Within r2SCAN + T-matrix and Boltzmann transport, a substitutional carbon impurity at the oxygen site (C_O) in alpha-Ga₂O₃ (charge -1, 1 unpaired electron, no free-carrier scattering, 1e20 defects/cm³, averaged over directions) (remark: this method missed its lab check on dopants that give free carriers; the defect's scattering is probably a little low; leaves out scattering by the defect's spin or reorientation; the change in the bonds probably reaches beyond the atoms calculated) is found to have a κL reduction at room temperature of 5.5 % and a 1/κ_defective − 1/κ_pristine at room temperature of 3.6 m K/kW.
the reaction Pt(CH3)2(CO)2* → Pt(CH3)2(CO)* + CO* on Si-terminated PtSi(011) (axes b < a < c) precovered with 2.5 H per nm² (1.58 nm² cell) was studied in harmonic transition-state theory on RPBE//rev-vdW-DF2 (remark: only an estimate, as no saddle converged; may be too fast, as any rise to the separated fragments isn't counted), where its log10 of the reactive uptake coefficient at 300 °C, excluding site blocking by the layer equals -8.2.
Within r2SCAN+rVV10, a 3-layer stack of α-In2Se3-type Ga2Se3 (fourfold side down) in AbBcA BcCaB CaAbC stacking (sites lettered from the bottom, anions in capitals) (remark: not checked against measurements; rough, as the gap is nearly or fully closed) is found to have a VBM with respect to the top-side vacuum level (at 0.32 of the way from Γ to M) of -6.374 eV, a projected weight of the highest-energy valence band state on layer 1 from the bottom of 0.00 %, a projected weight of the highest-energy valence band state on layer 2 from the bottom of 0.00 %, a projected weight of the highest-energy valence band state on layer 3 from the bottom of 100 %, a CBM at M vs. vacuum (top surface) of -6.356 eV and a proportion of the conduction-band-edge state localised in layer 1 from the bottom of 95 %.
The reaction O-GeCl3* + Sb(SiMe3)3 → O-GeCl2(Sb(SiMe3)2)* + SiMe3Cl (ligand swap with a co-reactant; following O-H* + GeCl4 → O-GeCl3* + HCl; the grafted Ge is bonded to one O of the surface) on low-cristobalite SiO₂(101) with 4.9 single silanol groups per square nanometre (1.63 nm² cell) was studied in rev-vdW-DF2//r2SCAN+rVV10 (remark: not checked against measurements), where its energy of reaction between isolated reactants and isolated products equals -1.35 eV, its reaction energy for the lowest-energy site found, between separated reactants and separated products equals -1.64 eV, its product-complex energy relative to the separated reactants (products adsorbed, not yet desorbed) equals -1.95 eV and its energy required to desorb the gaseous product equals 0.60 eV.